Zr5CuIn3 (space group P-62m) / r²SCAN / magnetization M: 0.00 μB per atom
VLiF5 (space group C2/c) / r2SCAN+U / mean atomic volume: 12.2 Å3/atom
orthorhombic SiP / r2SCAN+rVV10 / formation energy: -0.17 eV/atom [expt.: formation enthalpy = -61.9 kJ/mol (298 K)]
MnTi (space group Pm-3m) / r²SCAN / ρ: 6.14 g/cm3 / decomposition energy ΔEd (compound minus competing phases): -21 meV atom⁻¹ / E_coh per atom: 4.08 eV/atom / DOS at the Fermi level: 0.87 per eV per atom
SmCu2Ge2 (space group I4/mmm) / r²SCAN / mean atomic volume: 17.1 Å3/atom
(107)-oriented Cu6Ca2P5 surface (space group I4/mmm) / r²SCAN / work function φ: 4.17 eV
KYSe2O6 (space group Pnma) / r²SCAN / ρ: 3.78 g/cm3 / decomposition energy ΔEd (compound minus competing phases): -34 meV atom⁻¹ / E_coh per atom: 4.65 eV/atom [expt.: density = 3.831 g/cm³ (calculated from X-ray cell)]
AlAs / GGA-PBEsol / elastic shear modulus: 40 GPa / Young's modulus of elasticity: 101 GPa [expt.: shear modulus = 44 GPa, Young's modulus = 116 GPa]
CuGeAsSe (space group Pca21) / r2SCAN+rVV10 / mean atomic volume: 21.5 Å3/atom
Pd15ZrMg4 (space group P4/mmm) / r²SCAN / formation energy: -0.55 eV/atom
NaCaSiO4H (space group P2_1) / r²SCAN / elastic shear modulus: 48 GPa / Young's modulus of elasticity: 122 GPa
(110)-oriented antiperovskite AlCe3N surface / r²SCAN / work function φ: 2.38 eV
Ho2O2S (space group P-3m1) / HSE (remark: 4f levels left out) / calculated Eg: 4.12 eV
Li2SrAg2 (space group I4/mmm) / r²SCAN / elastic shear modulus: 12 GPa / Young's modulus of elasticity: 31 GPa
GeTe (space group Cmcm) / r2SCAN+D4 / ρ: 5.33 g/cm3 / decomposition energy ΔEd (compound minus competing phases): 48 meV atom⁻¹ / DOS at the Fermi level: 0.18 per eV per atom [expt.: GeTe (rhombohedral, R3m): density = 6.18 g/cm³ (300 K)]
V6CuO15 (space group P1) / r2SCAN+U (remark: the magnetic order is undecided) / magnetization M: 0.05 μB per atom